[SevenNet-l3i5 (machine-learned potential)] Mn3Au11 (C2/m): lowest Γ-point phonon frequency excluding acoustic modes (imaginary reported as negative) = 17.88 cm-1
[r²SCAN] tetragonal LaFeSi3 (I4mm), -3% uniaxial strain along [110]: average strain perpendicular to the loading direction = 0.680 %
[BEEF-vdW] cubic FeIr3 (Pm-3m), +0.8% uniaxial strain along [001]: magnetic moment per atom = 0.0 μB/atom
[LDA] monoclinic Si2H2Cl4 (P2_1/c), at 6 GPa: lowest Γ-point phonon frequency excluding acoustic modes (imaginary reported as negative) = 60.55 cm-1
[PBEsol+DMFT] VFe2Pt2 (C2/m), -1% uniaxial strain along [010]: highest long-lived on-site d-electron moment in the paramagnetic (PM) phase = 1.693 μB, largest instantaneous d-electron local moment = 2.353 μB, QP mass enhancement = 2.880
[GGA-PBEsol] Mn4Bi3 (C2/m): near-Fermi-level density of states (DOS, window half-width ≈ 0.4 eV) = 0.793 states/eV per atom, spin polarisation in the vicinity of the Fermi level = -0.67 %, Hill-averaged shear modulus G_H = 37.84 GPa, VRH Young's modulus = 93.16 GPa, largest single-site spin moment (m_max) = 3.506 μB, Poisson's ratio (Hill) = 0.231
[LDA] tetragonal Mn2PbAl (P4/mmm) (remark: doubtful: the cells may differ in a second way, such as a distortion that only some of them made, so their differences needn't come from the stated change): magnetic moment per atom = 1.6 μB/atom
[HSEsol] orthorhombic MnSO4 (Cmcm), -3.6% biaxial strain in the (001) plane: theoretical band gap E_g = 4.8 eV